{"formula": "aqueous cleavage of the B-O bond of [B(OH)F2-OSiH3]⁻ (a cluster model of borosilicate glass) by HF", "case": "3 extra explicit H2O, [etchant] = 1 M, dissociative mechanism", "xc": "ωB97M-V/SMD//B3LYP-D4", "remark": "this method missed its lab check", "Gibbs free energy of the reactant complex relative to the separated reactants at 25 °C [kJ/mol]": 14.8, "Gibbs energy of the first transition state relative to the separated reactants (B-O breaks and H transfer, 25 °C) [kJ/mol]": 70.2, "Gibbs energy of the reaction intermediate referenced to the infinitely separated reactants (after bond scission, with no group in its place, 25 °C) [kJ/mol]": 64.8, "ΔG of the product complex vs. separated reactants (25 °C) [kJ/mol]": 1.3}